| compound | symmetry | functional | result |
|---|---|---|---|
| Tl3MnSb2Te6 | C2/m | r²SCAN+rVV10 | abs(m_spin) on Mn (SOC) 4.32 Bohr magnetons; total spin mag. moment incl. SO coupling 4.28 μB per formula unit |
| Na3Tl3VBr8 | R-3m | hybrid DFT (HSE06) | size of the largest magnetic moment inside any vanadium atomic sphere 2.63 Bohr magnetons |
| Li3OsH7 | Cm | DFT (r2SCAN) | calculated bandgap 3.59 eV |
| La6BiAs2Te3 | C2/m | r²SCAN+rVV10 | resistivity–mean free path product along the worst axis 43.9 ×10⁻¹⁶ Ω m² |
| BaAlSi5O2N7 | P1 | DFT (r2SCAN) | hole effective mass at 14° from [01−1] 1.3 m0; hole effective mass at 8° from [1−1−1] 1.6 m0; effective mass of holes at 13° to the a-axis 4.4 m0 |
| CaLa4Cu6S10 | P-1 | DFT (r2SCAN) | occupied S 3p band centre relative to the VBM -3.43 eV |
| TlSc(SeO4)2 | C2/m | DFT (r2SCAN) | m_e* along b 0.68 m0; electron effective mass at 8° from the a axis 1.0 m0; electron effective mass in a direction tilted 8 degrees from the perpendicular to the ab plane 3.5 m0 |
| CsKTiSeS2 | C2/m | r²SCAN+rVV10 | ΔE(VB1–VB2) 0.01 eV |
| Mn2Se3 | R-3m | r²SCAN+rVV10 | μ_Mn 3.92 Bohr magnetons |
| InHS | C2/m | r²SCAN + spin-orbit coupling | energy separation of the spin-split valence bands 0.00 meV; valence-band spin-splitting coefficient α 0.00 eV Å; conduction-band spin splitting Δ_c 0.00 meV; k-linear conduction-band spin-splitting coefficient 0.00 eV Å |
| TlAlI4 | P2_1/c | r²SCAN + spin-orbit coupling | energy separation of the spin-split valence bands 0.00 meV; valence-band spin-splitting coefficient α 0.00 eV Å; conduction-band spin splitting Δ_c 0.00 meV; k-linear conduction-band spin-splitting coefficient 0.00 eV Å |
| RbYbO2 | R-3m | DFT (r2SCAN) | hydrostatic pressure coefficient of the energy gap 3.0 meV/GPa; calculated slope of E_g versus the natural logarithm of volume -0.27 eV; calculated change in the smallest direct energy gap per unit volumetric strain -0.97 eV; relative change in magnetic moment per unit volumetric strain, (dM/M)/(dV/V) 0.02; incompressibility K 90.4 GPa |